* subsurface oxygen occupying an interstitial position in Si-terminated TaSi<sub>2</sub>(10-12), 4.9 O/nm² adlayer (5 per cell), weakest-bound atom placed in its most stable position 2.15 to 4.3 Å beneath the surface, all others adsorbed: rev-vdW-DF2 largest displacement of a host atom (in the cell, from all its O atoms together) 0.92 Å, strain energy of the host lattice (in the cell, from all its O atoms together) 3.29 eV